DFT results

DD-r2SCAN predicts that N substituting for O adjacent to Ti substituting for Hf in baddeleyite-type hafnium oxide (charge-state-specific ground-state geometry) (remark: not checked against measurements) has a minimum principal component of the elastic dipole tensor, charge state -1, Fermi level at the valence band maximum (positive for expansion) of -9.3 eV, an elastic dipole P_mid (intermediate eigenvalue, positive for outward expansion of the crystal), charge -1, EF = VBM of -2.7 eV and a highest elastic dipole principal value for the defect with charge -1, Fermi level at the top of the valence band (expansion positive) of -0.8 eV.